formula	space group	case	method	VBM depth below vacuum [eV]
(100)-oriented orthorhombic Ge1 In4 S3 surface	Pmmn, #59	film thickness 5.5 Å	r2SCAN+SOC	4.87
Bi1 Sb1 Te3	-	two-dimensional crystal	DFT-PBEsol	5.14
(100)-oriented tetragonal Ag2 Br2 Cl3 Cs3 surface	I4/mmm, #139	film thickness 7.7 Å	DFT-HSE06	5.81
TlCdBr3	Pnma	(010) surface, 6.1 Å film	DFT-r2SCAN	7.10
In2Al3P3Sb2	R3m	(11-20) surface, 6.2 Å film	DFT-PBEsol	5.06
Li2MgZnN2	R3m	(11-20) surface, 8.7 Å film	DFT-r2SCAN	3.74
SrMgGe	Pnma	(001) surface, 4.2 Å film	DFT-r2SCAN	2.31
Al1 P1 S1 Zn1	-	thin film exposing the (11-20) face, around 13 Å in thickness, indices relative to the ordered structure's axes, outermost P exchanged for N	sX-LDA	5.91